{"compound": "Ca2Y4HfTiP8", "space_group": "C2/m", "method": "DFT (LDA)", "remark": "doubtful: it includes the strain energy of another functional's geometry", "mixing energy relative to CaY2HfP4 and CaY2TiP4 in the P2/m structure [meV per atom]": 1.781}